MgZn3O4 in Pmmm; HSE06+BSE; refractive index n at 589 nm with electron-hole interaction: 2.124